Computed values

Ge2MoO6 in C2/c was studied in r²SCAN+U, where its electron effective mass equals 4.10 m_e. rhombohedral As1 K1 Ni1 O4 in R3̄ was studied in r²SCAN+U, where its calculated smallest direct gap equals 3.77 eV. hexagonal Ba1 Ga1 Pd2 in P6₃/mmc was studied in r2SCAN, where its ΔH_f equals -0.71 eV atom⁻¹. Within r2SCAN, tetragonal Au1 Ni5 Zn4 in P4/mmm is found to have an unscreened Drude ħω_p of 5.30 eV, an unscreened plasma energy (minimum over polarisation directions) of 4.75 eV, a position of the lowest plasmon resonance of 12.89 eV, a −ε′/ε″ (633 nm) of 0.55, a solar-weighted absorptance of an optically thick sample of 36 % and a daylight transmission at 10 nm thickness of 34 %.